At the HSE06 level, an N vacancy with added H near the Si₃N₄/Si(001) interface (depth in a-Si₃N₄ = 2.1 Å, relative to interface 1) (remark: one site in one model; a lower state of another sort isn't counted; includes a wider rearrangement of the stack; the defect moves or rebonds away from this site; not checked against measurements) shows a H dissociation energy to an interstitial site 4.3 Å into a-Si₃N₄, EF at the Si VBM (positive if bound) of 1.59 eV and an EB for H relative to H_i 4.3 Å into a-Si₃N₄ (EF at Si midgap, EB > 0 bound) of 2.72 eV.